orthorhombic Ti3Mo (Imma), (110) surface, 9.0 Å film
functional: DFT (PBEsol)
surface formation energy: 2.06 J/m^2

rhombohedral Ni3Sn2 (R-3m), (10-11) surface, 17.6 Å film
functional: HISS
remark: doubtful: it includes the strain energy of another functional's geometry
surface formation energy: 1.41 J/m^2

IrPd3As8 (R-3), (0001) surface, 3.5 Å film
functional: r2SCAN+SOC
remark: doubtful: it includes the strain energy of another functional's geometry
surface formation energy: 0.85 J/m^2

NbW4Mo5 (P4/mmm), (101) surface, 9.3 Å film
functional: r2SCAN+SOC
surface formation energy: 3.73 J/m^2

tetragonal Ca2Mg3La (P4/mmm), (110) surface, 11.0 Å film
functional: HSE12s
remark: doubtful: it includes the strain energy of another functional's geometry
surface formation energy: 0.64 J/m^2

MgZn2 (C2/c), (001) surface, 9.7 Å film
functional: r2SCAN meta-GGA
surface formation energy: 0.52 J/m^2

Sc3Sb2S (P-3m1), (10-10) surface, 13.6 Å film
functional: r2SCAN meta-GGA
surface formation energy: 1.28 J/m^2

tetragonal NpAsS (P4/nmm), (100) surface, 3.8 Å film
functional: SOGGA
remark: doubtful: it includes the strain energy of another functional's geometry
surface formation energy: 1.19 J/m^2